DFT results

Task: estimate the rev-vdW-DF2 result for Cl-precovered Rh(111) (2.5 Cl per nm²) with adsorbed RhCl(PF₃)₂ (1.57 nm² cell) (remark: it may split as it lands).
Answer: shortest bond from adsorbate Rh to surface Rh 2.58 Å, shortest bond from adsorbate Cl to surface Rh 2.35 Å, Rh-Cl bond length within the adsorbate 2.50 Å, longest Rh-P bond length within the adsorbate 2.19 Å and longest F-P bond length within the adsorbate 1.59 Å